{"formula": "BiCu3Ni4O12", "sg": "Im-3, cubic", "xc": "r²SCAN+U", "enthalpy of formation [eV atom⁻¹]": -0.92}
{"formula": "TiNbSbO6", "sg": "P-1, triclinic", "xc": "DFT (r2SCAN)", "elastic stiffness C11 [GPa]": 210, "elastic stiffness C12 [GPa]": 74.4, "elastic stiffness C13 [GPa]": 92.0, "elastic stiffness C22 [GPa]": 193, "elastic stiffness C23 [GPa]": 59.8, "elastic stiffness C33 [GPa]": 217}